{"formula": "tetragonal Al3 Au4 Ca2 Ge1", "sg": "P-4m2", "xc": "r²SCAN", "V/N [A^3/atom]": 20.2}
{"formula": "cubic F6 Mg1 U1", "sg": "Fm-3m", "xc": "r2SCAN+U", "V/N [A^3/atom]": 18.1}